Task: estimate the AMSET without the carriers' screening of phonons (r2SCAN's bands fitted to HSE06's, with spin-orbit coupling) result for gamma-Ca<sub>2</sub>SiO<sub>4</sub>.
Answer: n-type carrier mobility at 900 K computed with AMSET 4 cm²/Vs, AMSET-calculated power factor (PF) at 900 K, maximised over electron concentration 1.7 μW/(cm K²), thermoelectric power from AMSET for 10¹⁹ electrons/cm³ at 900 K -343 μV/K, peak n-type ZT at 900 K with an assumed lattice thermal conductivity 0.13, electron mobility μ<sub>e</sub> at 900 K along the second-highest-mobility axis (AMSET) 5 cm²/Vs and Fröhlich scattering rate for electrons in the pristine material at 900 K 657.7 per ps

Task: estimate the AMSET without the carriers' screening of phonons (r2SCAN's bands fitted to HSE06's, with spin-orbit coupling) result for cubic Mg<sub>3</sub>HgS<sub>4</sub> in #215.
Answer: n-type carrier mobility at 900 K computed with AMSET 23 cm²/Vs, AMSET-calculated power factor (PF) at 900 K, maximised over electron concentration 3.1 μW/(cm K²), thermoelectric power from AMSET for 10¹⁹ electrons/cm³ at 900 K -260 μV/K, peak n-type ZT at 900 K with an assumed lattice thermal conductivity 0.23, electron mobility μ<sub>e</sub> at 900 K along the second-highest-mobility axis (AMSET) 23 cm²/Vs and Fröhlich scattering rate for electrons in the pristine material at 900 K 279.3 per ps

Q: What does AMSET without the carriers' screening of phonons (r2SCAN's bands fitted to HSE06's, with spin-orbit coupling) give for rhombohedral Mg<sub>5</sub>SeS<sub>4</sub> in #166 (temperature: 900, bands: hse06, carriers: electrons, doping: 19)?
A: The n-type carrier mobility at 900 K computed with AMSET is 13 cm²/Vs, the electron mobility μ<sub>e</sub> at 900 K along the second-highest-mobility axis (AMSET) is 13 cm²/Vs, the POP share of the total electron scattering rate at 900 K (pure crystal) is 99 %, the Fröhlich scattering rate for electrons in the pristine material at 900 K is 375.9 per ps, the AMSET carrier mobility at an n-type doping level of 10¹⁹ cm⁻³ and T = 900 K is 12 cm²/Vs and the AMSET n-type conductivity at 900 K for n = 10¹⁹ cm⁻³ is 20 S/cm.